First-principles data

Within r2SCAN, NaPd3Si2 in Imm2, No. 44 is found to have a calculated E_g of 0.00 eV. Within HSE06, Nb2O5 in C2/m, No. 12 is found to have a calculated E_g of 4.14 eV. When Nb2O5 (phase not stated) is measured, the band gap is 3.4 eV (n-type). Within r2SCAN, Ca6Pt5 in Immm, No. 71 is found to have a calculated E_g of 0.00 eV. Mg2ZnSe2S in Cmc2_1, No. 36 was studied in DD-r²SCANH with spin-orbit coupling, where its calculated E_g equals 4.29 eV.